P41212 TeO2(101) on Fm-3m CdO(100); r²SCAN+rVV10; W_sep 0.757 J/m2; shortest nearest-neighbour distance across the interface 2.09 Å; interfacial dipole shift 0.574 eV
cubic Si(110) with a cubic SiGe(110) overlayer, coincidence cell 2; r²SCAN+rVV10; W_sep 2.71 J/m2; shortest nearest-neighbour distance across the interface 2.36 Å; interfacial dipole shift -0.0377 eV
tetragonal WSi2(001) with a tetragonal MoSi2(001) overlayer; r²SCAN+rVV10; W_sep 5.71 J/m2; shortest nearest-neighbour distance across the interface 2.61 Å; contact potential difference 0.00116 eV
cubic MgSe(100) with a monoclinic Gd3BiO3(100) overlayer; r²SCAN+rVV10; W_sep 0.906 J/m2; shortest nearest-neighbour distance across the interface 2.02 Å; interfacial dipole shift -0.119 eV
cubic CoSi(100) with a bcc Li(110) overlayer, coincidence cell 3; r²SCAN+rVV10; W_sep 2.19 J/m2; shortest nearest-neighbour distance across the interface 2.39 Å; contact potential difference -1.35 eV
cubic BaSnO3(100) with a rhombohedral KNdS2(0001) overlayer, coincidence cell 2; r²SCAN+rVV10; W_sep 0.715 J/m2; shortest nearest-neighbour distance across the interface 2.71 Å; interfacial dipole shift -2.46 eV
hexagonal ZnS(0001)A [4H polytype] with a rhombohedral GeSb2Te4(0001) overlayer; r²SCAN+rVV10; W_sep 0.443 J/m2; shortest nearest-neighbour distance across the interface 2.61 Å; interfacial dipole shift -0.136 eV
rhombohedral HgIn(11-20) with a bcc Na(100) overlayer; r²SCAN+rVV10; W_sep 1.10 J/m2; shortest nearest-neighbour distance across the interface 3.06 Å; contact potential difference -1.40 eV